DFT results

* hydroxylated α-cristobalite SiO$_{2}$(101) with 4.9 single silanols per nm², reaction O-MoCl4* + BH3 → O-MoHCl3* + BH2Cl (ligand swap with a co-reactant; following O-H* + MoCl5 → O-MoCl4* + HCl; the grafted Mo is bonded to one O of the surface), lateral cell area of 1.63 nm²: r2SCAN+rVV10 (remark: not checked against measurements) activation barrier (from the adsorbed state) 0.69 eV, transition-state energy (relative to the separated reactants) -0.34 eV, reverse barrier (from the adsorbed products) 0.47 eV, overall barrier (largest rise from any state to a later one, desorption included) 1.01 eV
* otherwise hydrogen-covered silicon (110) surface, reaction SiHCl3(g) → SiCl3* + H* (dissociative adsorption) at two top atoms that surface each other across a trough (bare Si and bare Si), lateral cell area of 1.25 nm²: RPBE//r2SCAN+rVV10 (remark: r2SCAN+rVV10 missed its lab check on barriers) activation barrier (from the adsorbed state) 0.37 eV, transition-state energy (relative to the separated reactants) 0.65 eV, reverse barrier 2.16 eV, overall barrier (largest rise from any state to a later one) 0.65 eV
* clean Ge-terminated Si(001)-(2×1) (three Ge layers), reaction AsH3(g) → AsH2* + H* (dissociative adsorption) at the two atoms of one dimer (bare Ge and bare Ge), lateral cell area of 2.36 nm²: RPBE//r2SCAN+rVV10 (remark: r2SCAN+rVV10 missed its lab check on barriers) activation barrier (from the adsorbed state) 0.78 eV, transition-state energy (relative to the separated reactants) 0.61 eV, reverse barrier 1.54 eV
* amorphous Si$_{3}$N$_{4}$ with 4.3×10¹⁴ cm⁻² NH$_{2}$ and 4.3×10¹⁴ cm⁻² NH, reaction MoF6 → MoF5* + F* (opening one of the surface's Si-N bonds), slab cell with a surface area of 1.16 nm²: optB88-vdW//r2SCAN+rVV10 (remark: r2SCAN+rVV10 missed its lab check on barriers; its edge-sharing tetrahedra may be unusually reactive; one patch of a glass that a learned potential made; the slab has a lower form) activation barrier (from the adsorbed state) 0.53 eV, transition-state energy (relative to the separated reactants) -0.60 eV